First-principles data

When Be3Hg2ZnS6 (P3m1) is calculated with SevenNet-l3i5+D3(BJ) (machine-learned potential), the energy of formation is -0.66 eV/atom.
We ran PET-MAD-S 1.6 (machine-learned potential) on RhPt5 (C2/m, no. 12) and found that its lowest optical phonon at the zone centre (negative if imaginary) is 67.72 cm⁻¹.
We ran HSE06+D3(BJ) on 1T-HfS2 (P-3m1, no. 164) (+1.2% axial strain in the [1-100] direction) and found that its calculated smallest direct gap is 2.762 eV.
When ZnHfO3 (R-3, no. 148) is calculated with PET-MAD-S 1.6 (machine-learned potential), the shear modulus (Hill average) is 41.07 GPa, the Young's modulus (Hill average) is 114.2 GPa, the elastic constant C11 is 304.9 GPa, the elastic constant C12 is 166.4 GPa, the elastic constant C13 is 103.6 GPa and the elastic constant C33 is 239.3 GPa.
When Fr2NaGaCl5F (I4mm, no. 107) (+1.8% shear, axes [110] and [001]) is calculated with TASK, the calculated band gap is 4.93 eV.
We ran DFT-r2SCAN on ScRhAu2 (P4/mmm, no. 123) (+3% axial strain in the [110] direction) (remark: without LO-TO splitting) and found that its top optical phonon is 223 cm-1.
When BaZn3In (I4mm) is calculated with DFT-HSE06, the lowest optical phonon at the zone centre (negative if imaginary) is 41.86 cm⁻¹.
We ran DFT-HSE06 on anticotunnite Li2O (+1.2% biaxial strain parallel to (001)) and found that its calculated smallest direct gap is 7.379 eV.
We ran DFT-PBEsol on CsRbZn2P2 (P-3m1, no. 164) and found that its elastic constant C13 is 10.11 GPa, its elastic constant C33 is 61.63 GPa, its elastic constant C44 is 16.89 GPa, its Poisson's ratio (Hill average) is 0.222, its longitudinal speed of sound in a polycrystal is 4.182 km/s and its transverse speed of sound in a polycrystal is 2.501 km/s.
We ran DFT-PBEsol on AcZn2PN4 (I-42m, no. 121) (+0.75% biaxial strain parallel to (100)) and found that its energy relative to the unstrained cell is 0.983 meV/atom and its mean in-plane stress, positive in tension is 1.687 GPa.
When ZnIn2SnP4 (I-42m, no. 121) is calculated with DFT-HSE06, the energy of formation is -0.29 eV/atom.
When NbAl (Fd-3m, no. 227) is calculated with HSE12, the volume is 16.6 Å³/atom.
We ran DFT-PBEsol on Ru2RhAl3 (Cmmm, no. 65) and found that its density of states within about 0.2 eV of the Fermi level is 0.664 states/eV per atom, its Drude plasma energy (mean over directions) is 6.188 eV and its resistivity times mean free path, ρλ (mean over directions) is 8.211 10⁻¹⁶ Ω m².
When ordered Mg0.8Zn0.2Se (R3m, no. 160) (-1.5% axial strain in the [1-100] direction) is calculated with HISS, the calculated smallest direct gap is 3.378 eV.
We ran SevenNet-l3i5 (machine-learned potential) on Hf2Pt2ZnHg (C2/m, no. 12) and found that its lowest optical phonon at the zone centre (negative if imaginary) is 39.35 cm⁻¹.
When HRhO2 (Pmn2_1, no. 31) is calculated with HSE12, the calculated band gap is 3.15 eV.
We ran PET-MAD-S 1.6 (machine-learned potential) on CaMgS2 (P4/mmm) and found that its shear modulus (Hill average) is 46.35 GPa, its Young's modulus (Hill average) is 113.2 GPa, its elastic constant C11 is 128.2 GPa, its elastic constant C12 is 43.48 GPa, its elastic constant C13 is 30.62 GPa and its elastic constant C33 is 142.2 GPa.
We ran DFT-PBEsol on GaAl2P2Sb (I-4m2, no. 119) and found that its elastic constant C33 is 109.9 GPa, its elastic constant C44 is 47.96 GPa, its Poisson's ratio (Hill average) is 0.270, its Vickers hardness (empirical estimate) is 5.924 GPa, its longitudinal speed of sound in a polycrystal is 5.806 km/s and its transverse speed of sound in a polycrystal is 3.259 km/s.
We ran PET-OMat-S (machine-learned potential) on Zr8Ni3Ge (P422, no. 89) (lattice parameters set to Zr8Si3Ge values) (remark: without LO-TO splitting) and found that its top optical phonon is 213 cm-1.
When Ni2InSb (P-6m2, no. 187) is calculated with BLYP, the volume is 18.8 Å³/atom.
We ran r2SCAN+D3(BJ) on SbScSeSTe (Cm, no. 8) and found that its energy of formation is -1.07 eV/atom.
When Ag2GeS3 (Cc, no. 9) (-0.5% biaxial strain parallel to (010)) is calculated with DFT-HSE06, the longest distance from Ge to its first shell of neighbours is 2.328 Å and the strain normal to the (010) plane is 0.422 %.
We ran DFT-PBEsol on SrCaAlNbO6 (F-43m, no. 216) and found that its mean electronic relative permittivity is 4.660, its long-wavelength refractive index (mean over directions) is 2.159 and its birefringence (extraordinary less ordinary index) is 0.000.
When L12 Pt3Sn (Pm-3m) (+2% biaxial strain in the (001) plane, other dimensions held) is calculated with DFT-HSE06, the density of states within about 0.2 eV of the Fermi level is 0.224 states/eV per atom, the mean Fermi velocity is 3.574 10⁵ m/s, the energy relative to the unstrained cell is 18.02 meV/atom and the mean in-plane stress, positive in tension is 8.479 GPa.
We ran rev-vdW-DF2 on Al2SSe2 (I4_1md, no. 109) (remark: doubtful: two programs disagree under rev-vdW-DF2) and found that its mean electron mass is 0.33 m_e.
When Hf4Ru (I4/m) (at 6 GPa) is calculated with OFR2, the density of states within about 0.2 eV of the Fermi level is 1.051 states/eV per atom.
When HfPbSi2O8 (I-4m2, no. 119) is calculated with r2SCAN0+SOC, the calculated band gap is 4.45 eV.
We ran DFT-r2SCAN on MgAl2Se4 (P-42m) and found that its volume is 25.2 Å³/atom.
When Sn7STe6 (R-3m, no. 166) is calculated with DFT-PBEsol, the energy of formation is -0.31 eV/atom.
We ran DFT-r2SCAN on MgAl2HfO6 (R3, no. 146) and found that its shear modulus (Hill average) is 109.8 GPa, its Young's modulus (Hill average) is 277.4 GPa, its elastic constant C11 is 392.4 GPa, its elastic constant C12 is 168.5 GPa and its elastic constant C13 is 96.38 GPa.
We ran HISS+SOC on BaAs3 (C2/m) (remark: doubtful) and found that its calculated smallest direct gap is 0.427 eV.
When HfZrMoTe6 (P3m1, no. 156) is calculated with optPBE-vdW, the volume is 29.8 Å³/atom.